First-principles data

crystal; case; functional; remark; total aluminum spin population [electrons]; total hydrogen spin population [electrons]; total magnesium spin population [electrons]; total oxygen spin population [electrons]
theta-Al₂O₃; Mg_Al–Hᵢ center, charge -1, spin 1/2, on the Al site with 6 O at a mean 1.93 Å, about C1 symmetry; r2SCAN on HSE06 geometries; this charge is never the stable one; 0.09; 0.50; 0.00; 0.41